## tetragonal Ag2CuSnS4 [I-42m, tetragonal]
r²SCAN results
mean density of states in a window of roughly ±0.2 eV centred on EF: 0.614 states/eV per atom

## orthorhombic MgSc3O [Cmcm, orthorhombic]
optB86b-vdW results
mean density of states in a window of roughly ±0.2 eV centred on EF: 0.799 states/eV per atom

## tetragonal MnRu3Al2 [P4/mmm, tetragonal]
GGA-PBEsol results
remark: not the ground state
mean density of states in a window of roughly ±0.2 eV centred on EF: 0.644 states/eV per atom
spin polarization near the Fermi level: 29.47 %
largest on-site spin moment: 2.461 μ_B
orbital contribution to the magnetic moment of the most magnetic element: 0.026 μ_B

## tetragonal Ag3In2Sn2 [I4mm, tetragonal], -1% biaxial strain parallel to (001)
LDA results
mean density of states in a window of roughly ±0.2 eV centred on EF: 0.310 states/eV per atom